Computed values

Formula  Space group  Case  Theory  Remark  Result
Cd5 Hg1 S3 Se3  Cm  In substitutional on Cd (site 1 of 5), 1 in 15  HSE06  -  theoretical largest energy gap near the Fermi level 1.285 eV; theoretical gap between the highest occupied and lowest unoccupied levels 0.000 eV
NbCl2BrI  Immm  neutral Cu interstitial, 30-atom cell  rVV10  -  total spin magnetic moment of the cell 1 μ_B; maximum local spin moment 0.173 μ_B
In2 N7 Sc3 Y2  R3m  S substitutional on N (site 3 of 7), 1 in 21  r²SCAN+D3(BJ)  doubtful  ΔE_sub 0.48 eV
ordered Hf0.75Ti0.25S1.75Se0.25  Cm  Bi substitutional on Hf (next to 4 S and 2 Se), 1 in 9  r²SCAN+D3(BJ)  -  lattice parameter b 3.619 Å; c lattice constant 12.57 Å; average distance from the impurity site to the 6 nearest atoms 2.743 Å
Fe4 Hf1 Pt1  F-43m  Ta substitutional on Hf, 1 in 4  PET-OMat-S (machine-learned potential)  -  ΔE_sub 0.49 eV
Au1 Ba1 Ni1 Sn2  P4/nmm  -  r²SCAN+rVV10  -  cell volume per atom 23.5 A^3/atom
MgCdS2  Pmmn  (010) surface, 15.9 Å film  HSE06  -  theoretical minimum direct band gap 2.413 eV
ordered ZnTe0.375Se0.625  Cm  -  LDA  doubtful: it includes the strain energy of another functional's geometry  excess enthalpy over a mechanical mixture of R-3m ZnTe and R-3m ZnSe 8.509 meV/atom